r²SCAN+rVV10 predicts that CH3KO4S (P2_1/c, no. 14) has a formation enthalpy of -1.18 eV atom⁻¹.

r²SCAN+rVV10 predicts that C8H8Cl2CuNO2 (P-1) has a formation enthalpy of -0.36 eV atom⁻¹.

r2SCAN meta-GGA predicts that Ti4Co9 (R-3m) has a formation enthalpy of -0.17 eV atom⁻¹.

r2SCAN meta-GGA gives Li2Cu4S3 (C2/m, no. 12) a formation enthalpy of -0.62 eV atom⁻¹.